Formula	Symmetry	System	Method	Formation enthalpy [eV]
Ba2Au4Zn3Ga	P-4m2	neutral Au-on-Zn antisite (5-fold site), 30-atom cell, from the pure elements	PBEsol	0.03